Computed values

Compound & Symmetry & Method & Result & observed \\
\hline
YPt6Ga4 & P-6m2 & r2SCAN & mass density 13.40 g/cm³; formation energy with respect to competing phases 126 meV/atom; cohesive energy 5.23 eV atom⁻¹; DOS at the Fermi level 0.38 per eV per atom & - \\
B4As4S7 & P-1 & r2SCAN+rVV10 & mass density 3.13 g/cm³; formation energy with respect to competing phases 42 meV/atom; cohesive energy 4.24 eV atom⁻¹ & - \\
ordered Ga0.5Al0.5As & Pca2_1 & r2SCAN+rVV10 & mass density 4.53 g/cm³; formation energy with respect to competing phases 8 meV/atom; cohesive energy 3.74 eV atom⁻¹ & - \\
ordered Ba0.75Sr2.25BiBr3 & Pmmm & r2SCAN & mass density 4.37 g/cm³; formation energy with respect to competing phases 51 meV/atom; cohesive energy 3.66 eV atom⁻¹ & - \\
NbTcO4 & Pbcn & r2SCAN & mass density 6.49 g/cm³; cohesive energy 6.28 eV atom⁻¹; DOS at the Fermi level 0.062 per eV per atom & - \\
Sr3Al2N4 & Pnna & r2SCAN & mass density 4.40 g/cm³; formation energy with respect to competing phases -31 meV/atom; cohesive energy 4.74 eV atom⁻¹ & Sr3Al2N4 (orthorhombic): density 4.38 g/cm³ (single crystal, calculated from lattice parameters) \\
CdIn2GeN4 & I-4 & r2SCAN+rVV10 & mass density 6.88 g/cm³; formation energy with respect to competing phases 43 meV/atom; cohesive energy 3.85 eV atom⁻¹ & - \\
Cu2MgSiTe4 & Pc & r2SCAN+rVV10 & mass density 5.22 g/cm³; formation energy with respect to competing phases 37 meV/atom; cohesive energy 3.42 eV atom⁻¹ & - \\
Rh2Pt3Bi2Sb4 & P-3m1 & r2SCAN+D3 & mass density 11.84 g/cm³; formation energy with respect to competing phases 86 meV/atom; DOS at the Fermi level 0.50 per eV per atom & - \\
Dy3Al5O12 garnet & - & r2SCAN & mass density 6.26 g/cm³; formation energy with respect to competing phases -17 meV/atom & density 6.193 g/cm³ (garnet) \\
Cd27Te19Se8 & F-43m & r2SCAN+rVV10 & mass density 5.71 g/cm³; formation energy with respect to competing phases 58 meV/atom; cohesive energy 2.47 eV atom⁻¹ & - \\
Li4MgGe2Se7 & Cc & r2SCAN+rVV10 & mass density 3.74 g/cm³; formation energy with respect to competing phases -4 meV/atom; cohesive energy 3.50 eV atom⁻¹ & - \\